First-principles data

SrCa2As2 (P-3m1), -2.4% biaxial strain parallel to (0001) / r²SCAN+D3(BJ)-ATM / lowest zone-centre optic mode frequency (negative when imaginary) 99.82 1/cm / one-third of the trace of the high-frequency dielectric tensor 6.399 / direction-averaged n(0) 2.530 / linear birefringence (e-ray index minus o-ray index) 0.068
CaCo2Ge2 (Fmmm) / DFT-PBEsol (remark: doubtful: it relaxed to a cell whose proportions differ from the given one's by over 8%) / calculated energy band gap 0.00 eV